{"compound": "ScInN2", "space_group": "P4/mmm", "system": "-1% uniaxial strain along [110]", "method": "DFT (PBEsol)", "average Poisson strain [%]": 0.289}